| formula | space group | method | remark | average volume per atom [Å³/atom] |
|---|---|---|---|---|
| CoRuSi2 | P4/mmm | PET-MAD-S 1.6 (machine-learned potential) | - | 11.4 |
| ordered W0.5Mo0.5Se1.5Te0.5 | P3m1 | PET-OMAD-S+D3(BJ) (machine-learned potential) | - | 19.8 |
| TiSn3S4Se4 | R3m | DFT-LDA | - | 23.1 |
| Sn2CdNi | P-3m1 | PET-OMat-S (machine-learned potential) | - | 21.9 |
| CrB-type PbBa | - | DFT (PBEsol) | - | 40.0 |
| InAl3O6 | R3 | SevenNet-l3i5 (machine-learned potential) | - | 9.7 |
| WMoO6 | P21 | PET-OMat-S (machine-learned potential) | - | 14.2 |
| CuFeOSe | P3m1 | PET-OMat-S (machine-learned potential) | not the ground state | 16.7 |
| CdNa2Si | F-43m | MACE-MPA-0 (machine-learned potential) | - | 20.7 |
| Bi2Fe2Rb | I4/mmm | MACE-MPA-0 (machine-learned potential) | - | 25.6 |
| TiSnSe4 | Imma | PET-OMat-S (machine-learned potential) | - | 25.7 |
| ZrS3 | P2_1/m | DFT-LDA | - | 19.5 |